| Compound | Case | Method | Remark | Log10 of an upper bound on the high-pressure rate constant in s⁻¹ (200 °C) | Log10 of an upper bound on the high-pressure rate constant in s⁻¹ (300 °C) | Log10 of an upper bound on the high-pressure rate constant in s⁻¹ (400 °C) |
|---|---|---|---|---|---|---|
| gas-phase reaction SnH2Me2 → SnHMe2 + H | - | a collision-limit estimate on ωB97M-V//PBE0-D3(BJ) | not checked against measurements | -18.2 | -12.1 | -7.8 |
| gas-phase reaction AsH2(NHtBu) → AsH2 + NHtBu | - | a collision-limit estimate on ωB97M-V//PBE0-D3(BJ) | not checked against measurements | -8.1 | -3.4 | -0.1 |
| gas-phase reaction ZrCl(OMe)3 → ZrCl(OMe)2 + OMe | - | a collision-limit estimate on PBE0-D3(BJ) | not checked against measurements | -30.2 | -21.4 | -15.2 |
| gas-phase reaction [In(OSiMe3)3]2 → 2 In(OSiMe3)3 | - | a collision-limit estimate on PBE0-D3(BJ) | not checked against measurements | -6.5 | -1.4 | 2.1 |
| gas-phase reaction IrCp(CO)(PH3) → IrCp(PH3) + CO | - | a collision-limit estimate on ωB97M(2)//PBE0-D3(BJ) | not checked against measurements; a species has a lower, rearranged form | -15.0 | -9.2 | -5.1 |
| gas-phase reaction Al(OAc)3 → Al(OAc)2 + OAc | - | a collision-limit estimate on ωB97M(2)//PBE0-D3(BJ) | not checked against measurements | -44.1 | -32.9 | -25.0 |
| gas-phase reaction Ti(NMe2)3(NEt2) → Ti(NMe2)3 + NEt2 | - | a collision-limit estimate on CCSD(T)//PBE0-D3(BJ) | not checked against measurements | -18.8 | -12.1 | -7.3 |
| gas-phase reaction SnH3(OH) → SnH2(OH) + H | - | a collision-limit estimate on PBE0-D3(BJ) | not checked against measurements | -16.1 | -10.4 | -6.3 |
| gas-phase reaction AlMe2(vinyl) → AlMe2 + vinyl | - | a collision-limit estimate on r2SCAN-D4//PBE0-D3(BJ) | not checked against measurements | -20.5 | -13.7 | -8.9 |
| gas-phase reaction Ir(acac)(CO)2 → Ir(acac)(CO) + CO | acac: acetylacetonato | a collision-limit estimate on ωB97M-V//PBE0-D3(BJ) | not checked against measurements | -11.7 | -6.4 | -2.7 |
| gas-phase reaction SnH3(OtBu) → SnH3 + OtBu | - | a collision-limit estimate on ωB97M-V//PBE0-D3(BJ) | not checked against measurements | -17.4 | -11.2 | -6.8 |
| the gas-phase reaction ZnClBr → ZnCl + Br | - | a collision-limit estimate on ωB97M-V//PBE0-D3(BJ) | not checked against measurements | -24.2 | -17.1 | -12.1 |
| the gas-phase reaction MnCp(CO)2(N2) → MnCp(CO)(N2) + CO | - | a collision-limit estimate on PBE0-D3(BJ) | not checked against measurements | 0.2 | 3.5 | 5.8 |
| gas-phase reaction As(iPr)3 → As(iPr)2 + iPr | - | a collision-limit estimate on ωB97M-V//PBE0-D3(BJ) | not checked against measurements | -5.9 | -1.3 | 1.9 |
| the gas-phase reaction Rh(tfac)3 → Rh(tfac)2 + tfac | tfac: trifluoroacetylacetonato | a collision-limit estimate on ωB97M-V//PBE0-D3(BJ) | not checked against measurements | -9.3 | -3.8 | 0.1 |
| gas-phase reaction BCl2(NH2) → BCl(NH2) + Cl | - | a collision-limit estimate on CCSD(T)//PBE0-D3(BJ) | not checked against measurements | -37.7 | -28.1 | -21.4 |
| gas-phase reaction AlMe2Cl(NH3) → AlMe2Cl + NH3 | - | a collision-limit estimate on CCSD(T)//PBE0-D3(BJ) | not checked against measurements | 4.9 | 7.0 | 8.5 |
| gas-phase reaction [Zr(SH)4]2 → 2 Zr(SH)4 | - | a collision-limit estimate on ωB97M-V//PBE0-D3(BJ) | not checked against measurements | 4.9 | 7.6 | 9.5 |
| gas-phase reaction TiCl(OMe)3 → Ti(OMe)3 + Cl | - | a collision-limit estimate on r2SCAN-D4//PBE0-D3(BJ) | not checked against measurements | -30.1 | -21.6 | -15.6 |
| gas-phase reaction [LuBr3]2 → 2 LuBr3 | - | a collision-limit estimate on CCSD(T)//PBE0-D3(BJ) | not checked against measurements | -5.4 | -1.1 | 1.9 |
| gas-phase reaction MoCl3(OH)2 → MoCl2(OH)2 + Cl | - | a collision-limit estimate on r2SCAN-D4//PBE0-D3(BJ) | not checked against measurements | -12.5 | -7.4 | -3.7 |
| the gas-phase reaction Y(dmae)3 → Y(dmae)2 + dmae | dmae: 2-dimethylaminoethoxo | a collision-limit estimate on PBE0-D3(BJ) | not checked against measurements; the functionals disagree widely | -34.0 | -24.3 | -17.5 |
| gas-phase reaction GeF4(PMe3) → GeF4 + PMe3 | - | a collision-limit estimate on ωB97M-V//PBE0-D3(BJ) | not checked against measurements | 9.4 | 10.9 | 11.9 |
| gas-phase reaction [Al(SiH3)3]2 → 2 Al(SiH3)3 | - | a collision-limit estimate on r2SCAN-D4//PBE0-D3(BJ) | not checked against measurements | 7.2 | 9.7 | 11.4 |
| gas-phase reaction AlMeCl2 → AlMeCl + Cl | - | a collision-limit estimate on CCSD(T)//PBE0-D3(BJ) | not checked against measurements | -37.4 | -27.9 | -21.2 |
| the gas-phase reaction Zr(NMe2)3(OCH2CF3) → Zr(NMe2)3 + OCH2CF3 | - | a collision-limit estimate on r2SCAN-D4//PBE0-D3(BJ) | not checked against measurements | -33.0 | -23.8 | -17.2 |
| gas-phase reaction WCl4 → WCl3 + Cl | - | a collision-limit estimate on ωB97M(2)//PBE0-D3(BJ) | not checked against measurements | -23.6 | -16.5 | -11.5 |
| gas-phase reaction Rh(hfac)(C2H4)2 → Rh(hfac)(C2H4) + C2H4 | hfac: hexafluoroacetylacetonato | a collision-limit estimate on CCSD(T)//PBE0-D3(BJ) | not checked against measurements | -1.5 | 2.1 | 4.6 |
| the gas-phase reaction GeI3 → GeI2 + I | - | a collision-limit estimate on ωB97M-V//PBE0-D3(BJ) | not checked against measurements | 6.4 | 8.1 | 9.3 |
| gas-phase reaction BH2(OiPr) → BH(OiPr) + H | - | a collision-limit estimate on CCSD(T)//PBE0-D3(BJ) | not checked against measurements | -31.1 | -22.7 | -16.8 |
| the gas-phase reaction MoF5(SMe) → MoF5 + SMe | - | a collision-limit estimate on PBE0-D3(BJ) | not checked against measurements | 5.0 | 7.5 | 9.2 |
| the gas-phase reaction Sr(EtCp)2 → Sr(EtCp) + EtCp | - | a collision-limit estimate on CCSD(T)//PBE0-D3(BJ) | not checked against measurements | -21.7 | -14.4 | -9.2 |